Compound  Space group  System  Theory  Result
Rh₃V₂Mg  #123  -  r2SCAN  net magnetic moment μ 0.00 μ_B/atom
Pd₂Fe₂Ti₃As₄  #6  -  r2SCAN  mean Bader effective charge Q_B of Ti 1.44 e; mean Bader effective charge Q_B of Fe 0.16 e; mean Bader effective charge Q_B of Pd -0.47 e; mean Bader effective charge Q_B of As -0.93 e
GaPdSrGe₂  #119  -  r2SCAN  ω_p 4.24 eV; v_F,rms 7.21 ×10⁵ m/s; electrical resistivity times electron MFP 20.3 ×10⁻¹⁶ Ω m²; minimum plasma frequency 3.61 eV; ħω_p (max) 4.52 eV; ρλ product along the best axis 18.4 ×10⁻¹⁶ Ω m²
NbCu₃Se₃S  #160  -  r²SCAN shifted to the HSE06 gap  RI (long-wavelength limit) 2.66; ε_∞ 7.07; real part of the complex refractive index at 589 nm 2.92; optical birefringence (λ → ∞) 0.042; optical anisotropy Δn (589 nm) 0.058; lowest photon energy with direct absorption coefficient α_dir ≥ 1 μm⁻¹ 2.88 eV
Ti3Zn2N  P4132  -  r2SCAN  Ti-3d N(E_F) per eV per Ti atom 1.26; Zn-3d N(E_F) per eV per Zn atom 0.027; N-2p N(E_F) per eV per N atom 0.050
GaMnHf  #38  -  r2SCAN  minimum Mn–Mn interatomic distance 2.49 Å; nearest-neighbour Mn–Ga distance 2.50 Å; nearest-neighbour Hf–Mn distance 2.88 Å; nearest-neighbour Hf–Ga distance 2.92 Å
Sn₂YBa₂F₁₁  #145  Mössbauer hyperfine parameters of 119Sn  r2SCAN  mean IS (vs. CaSnO₃ or SnO₂) 3.41 mm/s
PdNiCuO₄  #74  -  r²SCAN+U  nearest-neighbour Cu–O distance 1.93 Å; nearest-neighbour Ni–O distance 2.00 Å; nearest-neighbour Pd–O distance 2.01 Å